First-principles data

Task: estimate the LDA result for SbSeI [Pnma] (+0.75% biaxial strain in the (001) plane).
Answer: energy relative to the unstrained cell 0.433 meV/atom and mean in-plane stress, positive in tension 0.343 GPa

Task: estimate the MACE-MPA-0 (machine-learned potential) result for Pt5Cu [P-62m] (+5.4% shear strain between [0001] and [1-100]).
Answer: energy relative to the unstrained cell 3.843 meV/atom and shear stress 1.443 GPa